1. α-cristobalite SiO2(101) slab bearing 4.9 single silanols (≡Si-OH) per square nanometer of surface, band of the O-H stretch of hydrogen-bonded OH bonded to Hf and Si (one mode per cell) at the reacting site before the step O-HfI3* + H → O-HfI2* + HI (earlier: HfI4 binds at O-H and loses I as HI), A_cell = 1.6 nm²: rev-vdW-DF2 mean length of the stretching bonds 0.992 Å